First-principles data

Compound; System; Functional; Remark; Formation energy at charge +1 [eV]
interstitial hydrogen in amorphous InGaZnO4 quenched at 270 K/ps; 4-site average, 1 In and 1 Ga neighboring the hydroxyl O, EF = EC, ½H2 reference; HSE06; "a learned potential made the glass; not checked against measurements"; -0.81